| Crystal | Case | Theory | Remark | e²qQ/h for ¹⁷O [MHz] | Local spin population from Voronoi analysis [electrons] |
|---|---|---|---|---|---|
| magnesium oxide | vacancy–N defect pair (V_Mg–N_O), charge 0, spin 1/2, about Cs symmetry, nucleus: O with 5 Mg at 1.99 to 2.06 Å, 2.99 Å from the atom with the most spin | r²SCAN on HSE06 geometries | this charge is never the stable one | 1.07 | 0.028 |